We ran PET-OMat-S (machine-learned potential) on InGa2P2As in I-4m2 and found that its Voigt–Reuss–Hill shear modulus is 36.58 GPa, its Hill Young's modulus EH is 92.27 GPa, its elastic stiffness coefficient c11 is 120.9 GPa, its elastic stiffness coefficient c12 is 25.03 GPa, its elastic stiffness coefficient c13 is 47.29 GPa and its elastic stiffness coefficient c33 is 98.44 GPa.
When Na2Ag2SeTe in P4mm is calculated with PET-OMat-S (machine-learned potential), the Voigt–Reuss–Hill shear modulus is 13.89 GPa, the Hill Young's modulus EH is 36.43 GPa, the elastic stiffness coefficient c11 is 58.85 GPa, the elastic stiffness coefficient c12 is 11.95 GPa, the elastic stiffness coefficient c13 is 24.14 GPa and the elastic stiffness coefficient c33 is 52.34 GPa.
When Ni2PdIn3 in Cmmm is calculated with PET-OMat-S (machine-learned potential), the Voigt–Reuss–Hill shear modulus is 43.33 GPa, the Hill Young's modulus EH is 113.8 GPa, the polycrystalline Poisson's ratio ν (Hill average) is 0.313, the longitudinal sound velocity vl (polycrystalline) is 4.354 km s⁻¹, the polycrystalline shear wave velocity is 2.271 km s⁻¹ and the Debye temperature derived from elastic moduli is 284.9 K.
When tin dioxide (SnO2) in P3_221 is calculated with MACE-MPA-0 (machine-learned potential), the Voigt–Reuss–Hill shear modulus is 4.38 GPa, the Hill Young's modulus EH is 10.29 GPa, the elastic stiffness coefficient c11 is 15.67 GPa, the elastic stiffness coefficient c12 is 4.93 GPa, the elastic stiffness coefficient c13 is -1.58 GPa and the elastic stiffness coefficient c33 is 13.97 GPa. In the lab, SnO2 (P42/mnm) shows a Young's modulus of 263 GPa (298 K). In the lab, SnO2 (rutile, P42/mnm) shows a shear modulus of 101.8 GPa.